A free-standing (111) slab, 1.19 nm thick, of Ag (No. 225) (5 layers of atoms, upper face decorated with ordered nitrogen adatoms (6.9 nm⁻²), J ∥ [1-21], T = 300 K) was studied in RPBE on rescaled r2SCAN geometries (remark: not checked against measurements; functionals differ widely on its moments), where its ballistic-limit G/W equals 8.58 G₀/nm, its ballistic electrical conductance divided by cross-section area equals 0.547 ×10¹⁵ S/m², its ballistic conductance per unit area relative to bulk equals 0.660, its conductivity relative to bulk at the same constant relaxation time equals 0.405, its majority-spin fraction of the ballistic conductance equals 45 % and its ballistic conductance normalized to the clean-film value in the same crystallographic direction equals 0.655. The N_O–Y_Zr complex in monoclinic ZrO2 (charge -1, spin 1/2, on the O site with 4 Zr at a mean 2.21 Å, about C1 symmetry, nucleus: Y with 6 O at 2.15 to 2.34 Å and 1 N at 2.46 Å, part of the defect, 2.46 Å from the atom with the most spin) was studied in DD-PBE0 on HSE06 geometries (remark: this charge is never the stable one), where its N↑ − N↓ in the atom's Voronoi cell equals 0.032 electrons. The band of the rock of CH3 bonded to N (mixed with the antisymmetric N-C stretch of CH3 bonded to N; the 4th highest in wavenumber of 4 such; one mode per cell) at the reacting site after the step N-H* + SiMe2(NMe2)2 → N-SiMe2(NMe2)* + HNMe2 on β-Si3N4(0001) with 6.0 NH2/nm² and 6.0 NH/nm² (in-plane cell area of 1.5 nm²) was studied in DFT-PBEsol (remark: not checked against measurements; the product may have lower forms), where its IR intensity per cell with the field normal to the surface equals 0.1 km/mol. the reaction HCOOH* → HCOO* + H* on Ru(10-15) precovered with 8.9 CO per nm² (1.35 nm² cell) was studied in harmonic transition-state theory on optB88-vdW//rev-vdW-DF2 (remark: the same calculation in rev-vdW-DF2 missed its lab check on clean surfaces' barriers; the search may have missed a lower arrangement of the layer), where its log₁₀(k_−1/s⁻¹), reverse step, per site with θ = 1 for each reacting adsorbate, T = 300 °C equals 4.4. Within LAK on r2SCAN geometries, an O atom (bonded to 2 In and 2 Ga at 1.85 to 2.42 Å) in amorphous oxide with a metal composition of In:Ga:Zn = 3:2:1 (quenched sample no. 6, free of defects) (remark: such values missed their lab check; a learned potential made the glass) is found to have a nuclear quadrupole coupling constant C_Q of ¹⁷O of 3.70 MHz. Within RPBE//rev-vdW-DF2, the reaction Mo((CH3)3CN)2Cl2* + B* → Mo((CH3)3CN)2Cl* + BCl* on Mo(110) precovered with 24.0 B per nm² (1.75 nm² cell) (remark: an adsorbed state may be short-lived; the barrier may be far too high, as the path may not begin at the reactant's lowest pose; the search may have missed a lower arrangement of the layer) is found to have an activation energy Ea (reference: reactants adsorbed separately) of 1.58 eV. a shorted PbZr0.5Ti0.5O3-based FeCAP (P4mm phase, (001) orientation) with V(001) electrodes (16 cation planes thick, ending in (Zr,Ti)O2 below and PbO above, ordered alloy, bcc V strained to fit the film, single domain, polarized away from the top interface) was studied in r2SCAN+rVV10 (remark: the same calculation in HSE06 missed its lab check; the electrode is strained by up to 5.3%; an interface reacted; carriers spilled into the film in r2SCAN+rVV10, so barriers and fields reflect a pinned band edge, not the interface), where its electron Schottky barrier height with polarization pointing away from the interface equals 1.26 eV, its Φn (P pointing toward the interface) equals -0.31 eV, its Φp (P pointing away from the interface) equals 1.57 eV and its Φp (P pointing toward the interface) equals 3.14 eV. Within HSE06 on r2SCAN geometries, β-Ga2O3 (C2/m) with substitutional Se_Ga at a concentration of 1.6×10²¹ cm⁻³ (4.17% of Ga sites) (dopants: neutral and periodic, site neighbors: 4 O, lattice: undoped r2SCAN, site symmetry: m, SOC: off) (remark: not checked against measurements; another form is close in energy, and other methods may prefer it) is found to have a theoretical center energy of the second-lowest minority-spin in-gap band relative to Ev of 4.17 eV, a theoretical energy of the bottom of the second-lowest minority-spin in-gap impurity band above the valence-band maximum of 4.13 eV, a theoretical top of the second-lowest minority-spin impurity band in the gap above the valence band edge of 4.20 eV, a filling of the second-lowest minority-spin dopant-induced band in the gap of 0.0 %, a selenium fraction of the 2nd-lowest minority-spin impurity band in the gap of 56 % and a contribution of the neighbors of Se to the second-lowest minority-spin impurity band in the gap of 31 %. Within DFT (r2SCAN), a Ga atom (bonded to 4 O; 3.16 Å from the defect) at an O vacancy (charge +2; the missing O was bonded to 1 In, 1 Ga and 1 Zn; nearest metals Zn at 2.2 Å, In at 2.4 Å, Ga at 2.7 Å, Ga at 3.2 Å and Ga at 3.8 Å) in amorphous oxide with a metal composition of In:Ga:Zn = 1:4:1 (remark: not checked against measurements; a learned potential made the glass; without the cell's charged background, about 0.2 eV higher per unit of positive charge; with the core hole its sign may differ) is found to have a Ga 1s XPS binding energy shift (initial-state approximation) referenced to the mean of all Ga sites in the defect-free film of -0.20 eV and an initial-state Ga 1s core-level shift (CLS) from the same atom's binding energy in the pristine structure of 0.06 eV. An F atom (in FS; bonded to S) of reacted SF6 (split into FS (on Ta) and 5 × F (on Ta)) on bare Ta(110) (coverage 0.81 per nm²) was studied in RPBE ΔSCF on r2SCAN+rVV10 geometries (remark: not checked against measurements; other products may be lower), where its F 1s BE shift (after adding the work function of the surface without adsorbates, reference: F attached to S in SF6 vapor) equals -6.41 eV. Within r2SCAN+rVV10, the reaction In-O + NH3 → In-NH2 + H-O of one molecule with one In-O bond in amorphous InGaZnO4 (at one 2.14 Å bond picked as typical, with the attacked In bonded to 6 O, and the leaving O to 1 Ga and 2 In at angles of 120° and 131° to the bond, at the transition state) (remark: a learned potential made the glass; other bonds change too) is found to have a leaving-group distance d(In–O_lg) at the attacked In of 3.39 Å, a distance from the molecule-derived N to the attacked In site of 2.13 Å, a N(molecule)–H(transferred) distance of 1.17 Å and a distance between the leaving O and the transferred H of 1.21 Å. Within transition-state theory on PBEsol, a single Nb atom adsorbed on Rh(110) (remark: the same calculation in r2SCAN+rVV10 missed its lab check on barriers; the adatom is metastable, as it's lower once it enters or rearranges the surface) is found to have a k_hop,2 per path, second-easiest direction (T = 25 °C) of 3.7e-20 s⁻¹, a k_hop,2 per path, second-easiest direction (T = 100 °C) of 8.1e-14 s⁻¹, a k_hop,2 per path, second-easiest direction (T = 250 °C) of 1.4e-06 s⁻¹ and a k_hop,2 per path, second-easiest direction (T = 400 °C) of 0.014 s⁻¹. Within PBEsol on r2SCAN geometries, vacancy-mediated migration of silicon in B2 Zr1 (No. 191) (substitutional on the Zr site, paired with V_Zr) (remark: not checked against measurements; activation energies built on it missed their lab check) is found to have a migration energy in the (001) plane of 4.57 eV, an Em (3D), upper bound of 8.48 eV and an energy of the highest solute–vacancy exchange transition state above the lowest-energy solute–vacancy pair of 4.57 eV. Within rev-vdW-DF2, the bond scission of adsorbed SiF2 that gives SiF* and F* on platinum (111) (remark: not checked against measurements) is found to have a reaction energy E_rxn, non-interacting separate adsorbates of 1.65 eV. An O atom (bonded to 2 In and 1 Ga at 1.84 to 2.13 Å) in amorphous ternary oxide containing indium and gallium in a mole ratio of 1 to 1 (quenched sample no. 5, free of defects) was studied in r2SCAN with semicore states (remark: such values missed their lab check; a learned potential made the glass), where its nuclear quadrupole coupling constant C_Q of ¹⁷O equals 5.46 MHz. Within transition-state theory with Eckart tunneling on ωB97M-V//ωB97X-D3(BJ), the gas-phase addition Mo((CH3)3CN)2Cl2 + SiH4 → Mo((CH3)3CNH)((CH3)3CN)(SiH3)Cl2 (remark: not checked against measurements; may be far slower at low pressure) is found to have a log₁₀ reaction probability per collision (100 °C, high-pressure limit) of -21.7, a log₁₀ reaction probability per collision (200 °C, high-pressure limit) of -18.2, a log₁₀ reaction probability per collision (300 °C, high-pressure limit) of -15.8 and a log₁₀ reaction probability per collision (400 °C, high-pressure limit) of -14.1. the reaction acac* → CH3C(CH)O* + CH3CO* on Ir(100) (acac: acetylacetonate) was studied in harmonic transition-state theory on rev-vdW-DF2 (remark: this method missed its lab check on barriers), where its log10(k1/s⁻¹), forward step, T = 200 °C equals 9.0, its log10(k1/s⁻¹), forward step, T = 300 °C equals 9.8, its log10(k1/s⁻¹), forward step, T = 400 °C equals 10.3 and its log₁₀(k_−1/s⁻¹), reverse step, per site with θ = 1 for each reacting adsorbate, T = 300 °C equals 2.4. Within hybrid DFT (HSE06), the Zr_La–H_i complex in hexagonal La2O3 (No. 164) (charge +1, spin 1/2, about C1 symmetry, nucleus: La with 7 O at 2.33 to 2.87 Å and 1 H at 2.69 Å, 2.69 Å from the atom with the most spin) (remark: hardly checked against measurements for such a metal; this charge is never the stable one; the isotropic part lacks core polarization) is found to have an isotropic HFCC for lanthanum-139 of 32.2 MHz and a lanthanum-139 axial hyperfine parameter b (with A∥ = a + 2b) of 6.95 MHz. Within DFT (r2SCAN), an ordered alloy with Mg substituting for 1 of 16 Cu atoms in Cu (No. 225) (Cu15Mg, neutral, Im-3m symmetry) (remark: good to about 1 Å³) is found to have a misfit volume per Mg solute atom with respect to the pure host of 5.5 Å^3. Within RPBE on rescaled r2SCAN geometries, a free-standing (001) slab, 2.8 nm thick, of Al3 Zr1 (No. 139) (D0₂₃-type film of 19 atomic planes, Al termination on both sides, surface cut 2.14 Å above the first Al/Zr plane beneath, T = 300 K, I ∥ [010]) (remark: not checked against measurements) is found to have a ballistic-limit G/W of 16.7 G₀/nm, a ballistic electrical conductance divided by cross-section area of 0.458 ×10¹⁵ S/m², a ballistic conductance per unit area relative to bulk of 1.07 and a conductivity relative to bulk at the same constant relaxation time of 0.972. The reaction O-InEt2* + H2O → O-InEt(OH)* + C2H6 (co-reactant's ligand exchange; following O-H* + InEt3 → O-InEt2* + C2H6; the grafted In is bonded to one O and one OH of the surface) on hydroxylated ZnO (wurtzite) (0001), 5.6 bridging OH/nm^2 (A = 1.08 nm² per surface cell) was studied in r2SCAN+rVV10 (remark: this method missed its lab check on barriers; a higher saddle may lie on the way; the barrier may be largely the molecule's release from another site; the polar slab has an unscreened field; the saddle covers only a later part of the step; the saddle covers only part of the step), where its activation energy of the reverse reaction starting from the adsorbed products equals 1.50 eV. Within HSE06 on r2SCAN+rVV10 geometries, antipolar orthorhombic (Pbca) ZrO2 with Ga on 6.25% of the cation sites and compensating vacancies on 1.56% of the O sites (clamped to the polar phase's (001) plane at 0% biaxial strain, in its own lowest orientation, one quasi-random Zr30Ga2O63 cell) (remark: not checked against measurements) is found to have a theoretical band-gap energy (counting any defect levels) of 5.18 eV. The reaction Ga-O-H* + Zr(NMe2)4 → Ga-O-Zr(NMe2)3* + HNMe2 (next cycle's ligand exchange; following O-H* + GaMe3 → O-GaMe2* + CH4 and then O-GaMe2* + H2O → O-GaMe(OH)* + CH4 and then O-GaMe(OH)* + H2O → O-Ga(OH)2* + CH4; the grafted Ga is bonded to one O and one OH of the surface) on α-cristobalite SiO2(101) with 4.9 single silanols per nm² (1.63 nm² cell) was studied in rev-vdW-DF2//r2SCAN+rVV10 (remark: not checked against measurements; other bonds change too; the starting surface has a lower form), where its E_rxn (non-interacting reactants to non-interacting products) equals -1.23 eV, its E(adsorbed products before desorption) − E(separated reactants) equals -2.94 eV and its E_des of the gas-phase product equals 1.71 eV. Within HSE06 ΔSCF on r2SCAN geometries, the Hf_Y–V_O complex in C-type Y2O3 (charge +1, on the Y site with 6 O at 2.25 to 2.33 Å, atom: O with 1 Hf at 2.09 Å and 3 Y at 2.30 to 2.37 Å, 2.1 Å from the defect) (remark: such values missed their lab check) is found to have a change in oxygen 1s binding energy from its perfect-crystal value of 0.58 eV. Within r2SCAN+rVV10, the etch step *Al + *OH + HF(g) + NH3(g) → *Al-F + H2O(g) + NH3(g) (HF turning OH into H2O, with NH3 as the proton's relay) on OH/H-terminated AlN(10-10) (one OH per surface Al, one H per surface N) (simulation cell of 0.93 nm²) (remark: the surface is metastable, as it has a lower form) is found to have a bond length d_Al–F in the product for the bond formed in the reaction of 1.68 Å. The Ru_Co-O_i pair in Co (No. 225) (108-site supercell, 3.97 Å separation, 1 shared host neighbour, O coordinated by 6 Co, parallel moments) was studied in DFT (r2SCAN), where its magnetic moment on the Ru atom equals 1.25 Bohr magnetons and its magnetic moment on the O atom equals 0.18 Bohr magnetons. A Ga atom (neighbours O at 1.82, 1.83, 1.87 and 1.92 Å; nearest metal Ga at 2.98 Å; 2.06 Å from the defect) at an O vacancy (charge +2; the missing O was bonded to 3 Ga; nearest metals Ga at 2.0 Å, Ga at 2.1 Å, Ga at 2.7 Å, Ga at 2.9 Å and Ga at 3.3 Å) in amorphous Ga-Zn oxide (Ga:Zn = 5:1) was studied in HSE06 on r2SCAN geometries (remark: such values missed their lab check; a learned potential made the glass; includes a lasting rearrangement of the glass), where its ⁷¹Ga quadrupolar coupling constant C_Q equals 36.4 MHz and its asymmetry parameter of the nuclear quadrupole interaction equals 0.25. Within r2SCAN-D4/SMD//B3LYP-D4, the aqueous cleavage of the B-O bond of BF2-OSi(OH)3 (a cluster model of borosilicate glass) by H3PO4 with H3O⁺ (3 further explicit waters, etchant at 1 mol/L, its parts already together, associative path) (remark: this method missed its lab check; the change with temperature is unreliable) is found to have a log10(k_Eyring/s⁻¹) per bond at 80 °C with 1 mol/L pre-associated etchant of 5.5 and a log10(k_Eyring/s⁻¹) per bond at 160 °C with 1 mol/L pre-associated etchant of 5.5. The recoil ejection of W from the surface of initially bare W(110), then modified (added Cl: 4.7 per nm²) (kick along the outward normal to the W atom, which has 10 W-W and 2 W-Cl bonds to the surface and lies 1.83 Å below the highest atom, 0.85 nm² cell at 0 K) was studied in RPBE on r2SCAN geometries (remark: the same calculation in r2SCAN missed its lab check on differences between elements' cohesive energies; the free atom's calculated spin isn't the real one's), where its energy cost of removing a neutral tungsten atom with all atomic positions fixed equals 8.63 eV. the reaction AlCl3* → AlCl2* + Cl* on Al-terminated γ-TiAl(110) precovered with 6.6 I per nm² (in-plane cell area 1.37 nm²) was studied in harmonic transition-state theory on RPBE//rev-vdW-DF2 (remark: the barrier may be far too high, as the path may not begin at the reactant's lowest pose; the surface itself rearranges; may include a further rebuilding of the surface; any barrier to entering the layer is left out; may be too fast, as any rise to the separated fragments isn't counted), where its log10 of the probability of reaction per impinging gas molecule at 300 °C, provided the layer does not block it equals -14.3. Within DD-r2SCAN, the Se_Si–V_Si complex in diamond cubic Si (lowest formation energy configuration for each q) (remark: the spin is unsure) is found to have a (0/-) defect level above the top of the valence band of 1.05 eV, a pressure coefficient of the (0/-1) transition level relative to the valence band maximum of -27 meV/GPa and a pressure coefficient of EC − ε(0/-1) of 10 meV/GPa. V_O with added F near the a-La2O3/a-SiO2 interface (within non-crystalline La2O3, 2.4 Å from interface no. 1) was studied in HISS (remark: one site in one model; not checked against measurements), where its Eb(F) at constant q = +1 (vs. free F atom, Eb > 0 means bound) equals 7.04 eV and its Eb(F) at constant q = 0 (vs. free F atom, Eb > 0 means bound) equals 6.78 eV.